Calculated properties

Nd2Zr3O8Br2 (space group Pbcn) by r²SCAN+rVV10 -> volume 17 Å³ per atom
(110)-oriented TaReSi surface (space group Ima2) by DFT-r2SCAN -> surface energy 2.6 J/m²
(10-14)-oriented Ba3ZnO4 surface (space group R-3c) by DFT-r2SCAN -> surface energy 0.7 J/m²
Mg2Cu3Zn (space group R-3m) by DFT-r2SCAN -> density 5.86 g/cm³, energy above competing phases -6 meV/atom, cohesive energy 2.94 eV/atom, states at Fermi level 0.36 per eV per atom
LaMn2GeN (space group Cmcm) by DFT-r2SCAN -> density 6.69 g/cm³, energy above competing phases -99 meV/atom, cohesive energy 4.70 eV/atom
Hf2Co (space group Fd-3m) by DFT (LDA) -> bulk modulus 152 GPa
rucklidgeite (PbBi2Te4) (space group R-3m) by DFT-HSE06 -> calculated least direct gap 0.78 eV
MgCrO4 (space group Cmcm) by DFT-r2SCAN -> bulk modulus 72 GPa
Cd2ZnSe3 (space group Imm2) by DFT-r2SCAN -> shear modulus 19 GPa, Young's modulus 51 GPa
Li5TiAs3 (space group C2/c) by DFT-HSE06 -> volume 18 Å³ per atom
Ba2SrIr (space group Immm) by DFT-r2SCAN -> formation energy -0.2 eV per atom
Ra2HCl2F (space group P4/nmm) by DFT-r2SCAN -> density 5.89 g/cm³, energy above competing phases 0 meV/atom, cohesive energy 4.12 eV/atom
(31-2)-oriented Cu2Au5 surface (space group C2/c) by DFT-r2SCAN -> surface energy 1.0 J/m²
Li2CaSiS4 (space group I-42m) by DFT-r2SCAN -> volume 19 Å³ per atom
Zn2SiO4 (space group I-42d) by DFT-r2SCAN -> density 4.67 g/cm³, energy above competing phases 16 meV/atom, cohesive energy 4.96 eV/atom; vs measured: Zn2SiO4 (willemite, R-3): density 3.9 g/cm³
Ba2O(SeO4) (space group C2/m) by DFT-r2SCAN -> calculated least direct gap 2.70 eV